formula & symmetry & system & method & remark & result \\
\hline
gas-phase TS for protolytic formation of Pt(OH)$_2$(CO)$_2$ from Pt(CH$_3$)(OH)(CO)$_2$ and H$_2$O with release of CH$_4$ & - & on the singlet potential energy surface & ωB97X-D3(BJ) & - & abs(ν$_{imag}$) 1589 cm^-1; net charge of the first reactant fragment from Hirshfeld population analysis 0.16 e \\
NiSi & Pnma, #62 & As_Si–C_Ni pair with C off-center, MnP-type structure, 96-site supercell, pair separation 3.09 Å, lattice-site separation 2.39 Å, no shared host neighbors, C coordinated by 4 Si and 1 Ni & r2SCAN meta-GGA & not checked against measurements; may include binding to the vacancy beside C; the interaction reaches far, so further shells and periodic images may matter & binding energy of the complex (positive if association is favoured) 0.263 eV \\
monoclinic O$_2$Zr & - & Ga$_\text{Zr}$–Vac$_\text{O}$, charge -2, spin 1/2, on the O site with 3 Zr at a mean 2.09 Å, about C1 symmetry, nucleus: Zr with 7 O at 2.09 to 2.27 Å, 3.36 Å from the atom with the most spin & r2SCAN on HSE06 geometries & hardly checked against measurements for such a metal; the orbital term is left out, and may be large; the isotropic part lacks core polarization; in a test radical the isotropic part was over 25% off the all-electron value & b(⁹¹Zr) (axial hf coupling, A∥ = a + 2b) -3.18 MHz \\
O$_3$ on α-Al$_2$O$_3$(0001) after chlorination, with terminal Cl at 5.1/nm² and bridging OH at 5.1/nm² & - & associative (non-dissociative) adsorption at 0.73 nm⁻² & HSE06-D3//r2SCAN+rVV10 & not checked against measurements & adsorbate binding energy E$_b$ (more negative = stronger binding) -0.26 eV \\
amorphous Ga-Zn oxide (Ga:Zn = 1:5) & - & Zn atom (bonded to 4 O; 1.99 Å from the defect) at an O vacancy (charge +2; the missing O was bonded to 1 Ga and 3 Zn; nearest metals Zn at 2.0 Å, Zn at 2.4 Å, Zn at 2.6 Å, Ga at 2.6 Å and Zn at 3.0 Å) & r2SCAN meta-GGA & not checked against measurements; a learned potential made the glass; without the cell's charged background, about 0.2 eV higher per unit of positive charge; with the core hole its sign may differ & initial-state contribution to the Zn 1s binding energy shift from the average over Zn atoms in the defect-free film -0.10 eV; defect-induced initial-state shift in the Zn 1s binding energy of the same atom -0.11 eV \\
F migration toward the surface in the N-terminated ε-phase TaN(10$\bar{1}$1) slab & - & 1.2 F atoms/nm², from the lowest-energy site at a depth of 2.15–4.3 Å to the lowest-energy site within 2.15 Å below the surface & r2SCAN+rVV10 on rescaled rev-vdW-DF2 geometries & not checked against measurements; the saddle leads to a state with a displaced host atom & overall activation barrier E$_a$ (not ZPE-corrected) 2.79 eV \\
wurtzite GaN & - & Mg$_\text{Ga}$–F$_\text{i}$, charge 0, Cs symmetry, local vibrational mode: the 5th highest of 6, in a phonon gap & r2SCAN meta-GGA & its lab check passed, but had no case like this & ²⁴Mg → ²⁶Mg isotope shift of the harmonic frequency (defect Mg atom substituted) -5.6 cm^-1 \\
bare hex-La$_2$O$_3$(0001) & - & etch step HF(g) → F (on 1 La) + H (on 1 O) (HF splitting its H-F bond, starting over La and O), cell area 1.20 nm² & rev-vdW-DF2//r2SCAN+rVV10 & not checked against measurements; other bonds change too & energy change for the same dissociation from isolated reactants to the lowest-energy product found, in any bonding arrangement -1.42 eV \\